Computed values

Q: What does r2SCAN with half a core hole give for an O atom (of a hydroxyl; neighbours Ga at 2.02 Å (which has 5 O), In at 2.06 Å (5 O); H at 0.981 Å; 0.98 Å from the defect) at interstitial H (charge +1; as a hydroxyl; nearest metals Ga at 2.5 Å, Ga at 2.6 Å, Zn at 2.6 Å, In at 2.7 Å and Ga at 2.9 Å) in amorphous InGaZnO4 of low density (5.24 g/cm³) (remark: such values missed their lab check; a learned potential made the glass)?
A: The shift of the onset of the O K-edge absorption (relative to the same atom without the defect) is 2.07 eV and the shift of the centroid of the O K-edge absorption (relative to the same atom without the defect) is 1.49 eV.